{"formula": "second transition state in the aqueous cleavage of the Si-O bond of Si(OSiH3)2(CH3)-OSiH3 (a cluster model of a low-k organosilicate) by HF with H3PO4", "case": "3 further explicit waters, etchant at 1 mol/L, its parts already together, associative path; at this point: 2 H transfers", "xc": "B3LYP-D4/C-PCM", "Si–O distance to the leaving group [Å]": 1.857, "imaginary frequency magnitude [cm-1]": 515}